formula; symmetry; system; functional; minimum Cl-Ti distance [Å]; Cl–vacancy distance (vacancy on the nearest ideal Ti site) [Å]; jump length λ of the chlorine atom [Å]
Ti; P63/mmc; interstitial Cl (Cl_i) diffusion, highest TS for 3D diffusion, Cl coordination: 6 Ti, off-lattice host Ti; r2SCAN meta-GGA; 2.20; 1.47; 2.32